Simulation summary

[r2SCAN ΔSCF on r2SCAN+rVV10 geometries] dried a-SiO2 with strained, exposed Si atoms and 1.4 free OH groups per nm², C atom (in C4H8O; bonded to 2 H and 2 C; one of 2 alike) of reacted butanal (inserted into a surface Si-O bond), θ = 0.69 nm⁻² (remark: not checked against measurements; one small patch, and a learned potential made the glass; the surface is metastable, as it has a lower form; other products may be lower): core-level C 1s binding-energy shift (relative to C bonded to 2 H and 2 C in gaseous butanal, 1.52 and 1.52 Å from its heavy neighbours) = -0.57 eV, initial-state part of the C 1s shift (relative to C bonded to 2 H and 2 C in gaseous butanal, 1.52 and 1.52 Å from its heavy neighbours) = 0.28 eV, final-state (screening) part of the C 1s shift (relative to C bonded to 2 H and 2 C in gaseous butanal, 1.52 and 1.52 Å from its heavy neighbours) = -0.85 eV